First-principles data

| Compound | Space group | Method | C$_{11}$ [GPa] | C$_{12}$ [GPa] | C$_{13}$ [GPa] | C$_{22}$ [GPa] | C$_{23}$ [GPa] | C$_{33}$ [GPa] |
|---|---|---|---|---|---|---|---|---|
| C$_{26}$H$_{16}$N$_{6}$ | P$\bar{1}$ | r2SCAN+rVV10 | 17.4 | 11.6 | 8.9 | 15.3 | 9.5 | 22.2 |